First-principles data

compound, space group, system, theory, remark, result
amorphous InZnO_x (In/Zn = 1/3), -, "In atom (with a share of the trapped electrons; neighbours O at 2.19, 2.22, 2.29 and 2.38 Å; nearest metal Zn at 2.82 Å; 2.88 Å from the defect) at interstitial H (charge -1; as a hydroxyl; nearest metals Zn at 2.4 Å, Zn at 2.7 Å, Zn at 2.7 Å, In at 2.8 Å and In at 2.9 Å)", r2SCAN, "not checked against measurements; a learned potential made the glass; it may ionize in a larger cell; metals trap two of the electrons, and in HSE06 such forms are almost never as stable as charge +1; includes a lasting rearrangement of the glass; without the cell's charged background, about 0.2 eV higher per unit of positive charge; with the core hole its sign may differ", "initial-state ΔBE(In 1s) vs. the In mean in the defect-free film 0.17 eV; In 1s binding energy shift without final-state effects, relative to the same atom in the absence of the defect 0.19 eV"
"Ag_3/SiO2(101) (α-cristobalite, 2.4 OSiMe3 nm⁻², 2.4 OH nm⁻²)", -, no reaction with the surface, rev-vdW-DF2, the same calculation in r2SCAN+rVV10 missed its lab check; may include a change of the surface itself; an atom lies within the surface; the flat form isn't level, "heaped or upright form energy, taken relative to the flat-lying form -0.22 eV"
Si–O bond cleavage by aqueous H2F3⁻ in the low-k organosilicate cluster model Si(OSiH3)(CH3)2-OSiH3, -, "associative pathway, 3 additional explicit waters, etchant concentration 1 mol/L", PBE0-D3(BJ)/SMD//B3LYP-D4, this method missed its lab check; a lower path may exist, "largest free energy barrier at 25 °C measured from the reactants or any preceding minimum 82.9 kJ mol⁻¹; log10 k (Eyring, per bond, k in s⁻¹, 25 °C, 1 M etchant) -1.7"
"initially bare MgO(100), with O replaced by 2 F at 5.7 per nm²", -, "recoil ejection of Mg from the surface, Mg pushed directly away from the surface along its normal, 3 Mg-O and 2 Mg-F bonds holding it, 2.27 Å beneath the uppermost atom, 1.41 nm² cell at 0 K", r2SCAN, not checked against measurements, neutral Mg removal energy at frozen geometry 11.61 eV
*IrCl(CO)3 → *Ir(CO)3 + *Cl on Ir(111) predosed with zinc to 15.5 atoms nm⁻², -, simulation cell of 1.03 nm² in the surface plane, harmonic transition-state theory on RPBE//rev-vdW-DF2, "it may split as it lands; DFT didn't follow the whole path; may be too fast, as any rise to the separated fragments isn't counted", base-10 logarithm of the forward reaction rate constant in s⁻¹ at 200 °C 11.0; base-10 logarithm of the forward reaction rate constant in s⁻¹ at 300 °C 11.3; base-10 logarithm of the forward reaction rate constant in s⁻¹ at 400 °C 11.5
"Ge(OH)3-GeH3 as a germanium cluster model, Ge-Ge bond oxidized by CH3CO3H(aq) with HF(aq)", -, "3 more explicit waters, c(etchant) = 1 mol/L, etchant preassembled, oxidation in multiple steps", LC-ωPBE-D3(BJ)/SMD//B3LYP-D4, this method missed its lab check, "Gibbs free energy of the reactant complex relative to the separated reactants at 25 °C 16.3 kJ mol⁻¹; Gibbs energy of activation Δ‡G for TS1 measured from the isolated reactants (formation of the Ge-F bond, 25 °C) 53.9 kJ mol⁻¹; Gibbs energy change from the separated reactants to the first intermediate (adduct) at 25 °C 14.8 kJ mol⁻¹; ΔG(separated reactants → TS2) at 25 °C with 3 H transfers in TS2 63.7 kJ mol⁻¹; free energy of intermediate 2 (an adduct) with respect to the isolated reactants at 25 °C 58.9 kJ mol⁻¹; free-energy change at 25 °C on going from the isolated reactants to the third transition state (formation of the Ge-O bond) 91.8 kJ mol⁻¹"
ZnTe, -, "V_Zn, most stable configuration of each charge state", HSEsol, not checked against measurements, "relaxation volume ΔV_rel of the -1 charge state, Fermi energy at the valence band edge -19.7 Å³; trace of the relaxation volume tensor for q = -1, EF at the CBM -35.9 Å³; rate of change of the formation energy with equibiaxial tensile strain in (001), charge -1, Fermi level at the top of the valence band 58 meV/%; dE_f/dε for uniaxial stress ∥ [110] (ε > 0 in tension, q = -1, EF = E_VBM, min. over orientations) 9 meV/%; strain coefficient of the formation energy (tension positive) for uniaxial loading along [110] with free lateral relaxation, most positive over orientations, charge -1, Fermi level at EV 47 meV/%"
InGaZnO4, P2/m, "Li on Zn's site next to W on In's site, Ga and Zn ordered in rows, charge 0, spin 1, on the In site with 6 O at a mean 2.19 Å, about C1 symmetry, nucleus: W with 6 O at 1.98 to 2.13 Å, part of the defect and with the most spin", PBEsol on HSE06 geometries, "transition-metal guests' couplings missed their lab check; sensitive to the k-mesh; much of the isotropic part may be the PAW potential's error; the PAW potential made test molecules' isotropic parts too large; rough, as it's sensitive to the k-mesh; the orbital term is left out, and may be large; the isotropic part lacks core polarization", tungsten-183 isotropic HFCC -17.8 MHz
4H-SiC, P63mc, "C on Si's site next to Ti on Si's site, 4H polytype, charge -1, spin 1/2, on the quasi-cubic site of Si and the quasi-cubic site of Si, about C1 symmetry, nucleus: Si with 4 C at 1.83 to 1.90 Å, 3.03 Å from the atom with the most spin", PBEsol on HSE06 geometries, the isotropic part lacks core polarization, Si-29 contact hyperfine constant -40.7 MHz; anisotropic part b of the silicon-29 hyperfine interaction (where A∥ = a + 2b) -0.40 MHz
conversion of adsorbed Ru(acac)3 into adsorbed Ru(acac)2 plus adsorbed acac on Ru(0001) covered beforehand with 5.0 CH3 per nm², -, "1.59 nm² cell, acac: acetylacetonate", harmonic transition-state theory on optB88-vdW//rev-vdW-DF2, "the same calculation in rev-vdW-DF2 missed its lab check on clean surfaces' barriers; the barrier may be too high, as the path starts above the reactants' lowest state; a lower path may have been missed; may be too fast, as any rise to the separated fragments isn't counted", "base-10 logarithm of the forward reaction rate constant in s⁻¹ at 200 °C -4.4; base-10 logarithm of the forward reaction rate constant in s⁻¹ at 300 °C -1.0; base-10 logarithm of the forward reaction rate constant in s⁻¹ at 400 °C 1.4; log₁₀ of the reaction probability per gas-surface collision at 300 °C, without blocking by the layer -10.6"
"hydroxylated m-HfO2(-111), 2.3 terminal OH nm⁻² and 2.3 bridging OH nm⁻²", -, "ordered monolayer of the silanetriol C8H20O3Si (O-H* + R-Si(OH)3 → O-Si(OH)2R* + H2O, R = octyl)", optB88-vdW on rev-vdW-DF2 geometries, "not checked against measurements; the silanes aren't cross-linked; a small difference, which magnifies errors; at one density or more, protons moved, so the layer isn't quite the equation's product; at one density or more, includes a rearrangement of the surface", energy change per molecule added on taking the packing density from 2.29 to 4.58 per nm² (negative if energy is released) -1.4 eV
reaction Co(iPr-amd)2(g) + Si2H6(g) → CoSi2(s) + 4 CH3CCH(g) + 2 CH3CN(g) + 9 H2(g) + N2(g), -, "iPr-amd: N,N'-diisopropylacetamidinate", r2SCAN+rVV10//rev-vdW-DF2, "this method missed its lab check, putting depositions too far uphill", "ZPE-uncorrected reaction energy (electronic energies only) 12.57 eV; ΔG_rxn (200 °C, each gas at 1 bar) 0.97 eV; ΔG_rxn (300 °C, each gas at 1 bar) -1.03 eV; ΔG_rxn (400 °C, each gas at 1 bar) -3.03 eV"
"reactant complex (MoOCl4 + SiH3OSiOSiH3 → MoO(SiCl(OSiH3)2)Cl3, gas phase)", -, "singlet; second reactant: a molecular model of a twofold Si, which is a silylene; surface modeled: silica", PW6B95-D3(BJ)//ωB97X-D3(BJ), not checked against measurements, ΔH_298 with respect to the isolated reactants -55.5 kJ mol⁻¹
ZnO, -, "Cu_Zn-S_O complex, charge +1, spin 1, about Cs symmetry, nucleus: Zn with 4 O at 1.94 to 2.03 Å, 3.03 Å from the atom with the most spin", HSE06, the isotropic part lacks core polarization, ⁶⁷Zn HFC tensor eigenvalue of least magnitude -2.61 MHz; middle ⁶⁷Zn A-tensor principal value (ordered by magnitude) -3.79 MHz; ⁶⁷Zn principal hyperfine coupling constant (largest in magnitude) -3.94 MHz
TaB2, No. 191, Si_Ta, PBEsol on r2SCAN geometries, not checked against measurements, solution energy of Si relative to bulk Si and bulk Ta 4.20 eV
"cubic rocksalt (B1) AlN with lithium and silicon substituting 12.5% and 25% of the cations, respectively", -, "zero external stress, random alloy modelled by one Al30Si12Li6N48 SQS", r2SCAN, the same calculation in r2SCAN+rVV10 missed its lab check, ΔE relative to wurtzite 384.2 meV per formula unit
bare Mo(110), -, "band of the symmetric Mo-C stretch of CH2 bonded to C and two Mo (mixed with the skeletal bend at CH2 bonded to C and three Mo; one mode per cell) at the reacting site after the step Et* → CH2=CH2* + H* (earlier: Et is adsorbed alone), 1.1 nm² cell", rev-vdW-DF2, the product may have lower forms, mean bond length ⟨r⟩ of the stretching bonds 2.213 Å
monoclinic Ga2O3, -, "Cd_Ga, charge 0, spin 1/2, on the Ga site with 6 O at a mean 2.00 Å, about C1 symmetry, nucleus: O with 3 Ga at 1.85 to 2.05 Å and 1 Cd at 2.21 Å, 3.07 Å from the atom with the most spin", HSE06, -, ¹⁷O HFC principal value Aii (lowest in magnitude) 3.13 MHz; intermediate-magnitude principal value of the ¹⁷O hyperfine tensor 3.25 MHz; ¹⁷O principal hyperfine coupling constant (largest in magnitude) -21.5 MHz; core-polarization contribution to the ¹⁷O isotropic hyperfine coupling constant 6.93 MHz
YAl3N4, Cm, "Cd on Al's site, an ordered alloy, on the 2a site with 4 N neighbours at a mean 1.96 Å", HSE06, not checked against measurements, "zero-phonon line for electron capture in charge state 0 3.09 eV; Franck-Condon shift dFC for capture of an electron by a center of charge 0 0.55 eV; average phonon energy for electron capture in charge state 0 64 meV; HR factor S, lower limit (e⁻ capture, charge state 0) 8.7; classical electron capture barrier for charge state 0 2.90 eV; luminescence peak if a centre of charge 0 captures an electron radiatively 2.54 eV"
CH3 adsorbed on Ru/Si-terminated CsCl-type RuSi(110) precovered with 16.5 Ru per nm², -, simulation cell of 0.97 nm² in the surface plane, optB88-vdW//rev-vdW-DF2, the same calculation in rev-vdW-DF2 missed its lab check on clean surfaces; the program warned about an electronic state, chemisorption or physisorption energy (negative if bound) -2.67 eV; adsorption energy difference from the bare surface (positive if weaker) -0.87 eV
HfZrO4, Pc, "Sc on Hf's site next to W on Hf's site, polar orthorhombic phase, Hf and Zr in alternate (001) planes, charge 0, spin 1/2, about C1 symmetry, nucleus: O with 1 W at 1.94 Å, 1 Hf at 2.23 Å and 1 Zr at 2.23 Å, 1.94 Å from the atom with the most spin", PBEsol on HSE06 geometries, -, "a_iso(¹⁷O) 2.08 MHz; axial component of the ¹⁷O hyperfine tensor, (A∥ − A_iso)/2 -8.49 MHz; ¹⁷O NQCC 3.44 MHz; Voronoi atomic spin population ρ 0.065 electrons"
Sc at the coincidence interface of Cu(111) with Al-terminated α-Al2O3(0001), -, "one solute atom per 0.72 nm², matched at 13:4 surface cells, rotated by 13.9°, Al2O3 strained by -4.2% and -4.2%", PBEsol, "not checked against measurements; an idealized interface, with no sites tried inside the Al2O3; the cell's two interfaces act on each other across the thin layer", "E_seg at the most favorable segregation site, relative to a substitutional site in bulk Cu (negative if bound) -2.74 eV"
amorphous InGaZnO_x (In/Ga/Zn molar ratio 1/1/4), -, "O atom (bonded to 1 Ga and 3 Zn; 2.96 Å from the defect) at an O vacancy with one H 4.2 Å away (charge -1; as H on metal; the missing O was bonded to 1 In and 3 Zn; the metals nearest to the vacant site are Ga at 1.5 Å, In at 1.8 Å, Zn at 2.5 Å, Zn at 2.6 Å and Zn at 3.3 Å)", r2SCAN, "not checked against measurements; a learned potential made the glass; metals trap two of the electrons, and in HSE06 such forms are almost never as stable as charge +1; without the cell's charged background, about 0.2 eV higher per unit of positive charge; with the core hole its sign may differ", "initial-state ΔBE(O 1s) vs. the O mean in the defect-free film 0.13 eV; O 1s binding energy shift without final-state effects, relative to the same atom in the absence of the defect -0.07 eV"
corundum (Al2O3), -, "vanadium at the Al position, charge 0, spin 1, about C3 symmetry, nucleus: Al with 6 O at 1.84 to 1.98 Å, 3.24 Å from the atom with the most spin, mean of 3 alike", DD-PBE0 on HSE06 geometries, the isotropic part lacks core polarization, isotropic component of the aluminum-27 hyperfine interaction 4.63 MHz; ²⁷Al anisotropic hyperfine constant b (A∥ = a + 2b) 0.74 MHz
As dangling bond (backed by two Ga) with added NH2 near the interface of Al2O3 on As-terminated GaAs(001), -, "depth 0.7 Å in the GaAs, upper As-terminated (001) face against Al2O3, interface 1", r2SCAN, "one site in one model; the site was built around H, so may be tight; a lower structure may be missing; the passivant also bonds to other atoms; a nearby site is lower; a lower state of another sort isn't counted; not checked against measurements", "passivation energy relative to molecular N2 and H2, EF at GaAs mid-gap, negative when exothermic -0.98 eV; NH3-based passivation reaction energy with 1/2 H2 by-product (negative if exothermic), Fermi energy at mid-gap of GaAs 0.01 eV"
Si, -, "Au_Si-Na_i complex, charge -1, spin 1/2, about C1 symmetry, nucleus: Si with 4 Si at 2.33 to 2.36 Å, 5.94 Å from the atom with the most spin", HSE06, the isotropic part lacks core polarization, ²⁹Si principal hyperfine coupling constant (smallest in magnitude) -18.7 MHz; intermediate-magnitude principal value of the ²⁹Si hyperfine tensor -19.3 MHz; ²⁹Si principal hyperfine coupling constant of largest magnitude -29.7 MHz
"O-vacancy–2F complex near the Al2O3/In0.5Ga0.5As(001) interface, In0.5Ga0.5As cation-terminated", -, "0.1 Å from interface 1 into the In0.5Ga0.5As, whose upper (001) face is cation-terminated and abuts Al2O3", TASK, one site in one model; one charge is only metastable; a nearby site is lower; a lower state of another sort isn't counted; the same calculation in HSE06 missed its lab check, thermodynamic charge-state transition energy (0/-2) from the valence band top of In0.5Ga0.5As 0.94 eV
CdTe (F-43m) with Sb replacing 3.12% of the Te atoms (4.5×10²⁰ cm⁻³), -, "neutral dopants in a periodic supercell, lattice constants fixed at the undoped r2SCAN+rVV10 values, without SOC", HSE06 on r2SCAN geometries, this method missed its lab check, "optical band gap widening of the undoped host with the same number of holes in the rigid-band model 0.262 eV; optical effective mass m*_opt (undoped host, rigid bands, same hole concentration) 0.593 m₀; unscreened plasma energy of the undoped host in the rigid-band approximation at the same hole concentration 1.02 eV"
amorphous InZnO_x (In/Zn = 2/1), -, "O atom (bonded to 3 In; 2.47 Å from the defect) at an O vacancy holding one H (charge -1; as H on metal; the missing O was bonded to 4 In; nearest metals In at 1.7 Å, In at 2.4 Å, In at 2.5 Å, In at 2.5 Å and Zn at 2.8 Å)", HSE06 on r2SCAN geometries, "such values missed their lab check; a learned potential made the glass; it may ionize in a larger cell; metals trap two of the electrons, and in HSE06 such forms are almost never as stable as charge +1; includes a lasting rearrangement of the glass", ¹⁷O quadrupolar coupling constant C_Q 4.81 MHz
amorphous InGaZnO_x (In/Ga/Zn molar ratio 1/1/2), -, "O atom (bonded to 1 In, 1 Ga and 2 Zn; 2.59 Å from the defect) at an O vacancy with one H 2.4 Å away (charge -1; as H on metal; the missing O was bonded to 1 In, 1 Ga and 2 Zn; the metals nearest to the vacant site are Zn at 1.5 Å, Zn at 1.6 Å, In at 2.0 Å, Ga at 3.0 Å and Ga at 3.6 Å)", r2SCAN, "such values missed their lab check; a learned potential made the glass; it may ionize in a larger cell; metals trap two of the electrons, and in HSE06 such forms are almost never as stable as charge +1; includes a lasting rearrangement of the glass", ¹⁷O quadrupolar coupling constant C_Q 2.48 MHz; ηQ 0.84
pristine (101) facet of anatase TiO2, -, "F atom (bonded to Ti of the surface; F-surface Ti 1.95 Å) of reacted NF3 (split into NO (with O from the slab, with no bond to the surface) and 3 × F (on Ti)), surface concentration Γ = 0.86 nm⁻²", HSE06 ΔSCF on r2SCAN+rVV10 geometries, "its lab check passed, but had no case like this; other products may be lower; less sure, as electrons probably drifted into a level that the hole pulls down", "F 1s core ionization energy (relative to the vacuum level of the surface with no adsorbate, calibrated using one experimental peak) 689.83 eV"
interstitial B inside the layer in free-standing monolayer InSe, -, -, HSE06, -, "ground-state charge for electron chemical potential at midgap 1 e; stable charge state, max. 1 e; minimum stable defect charge q_min -1 e"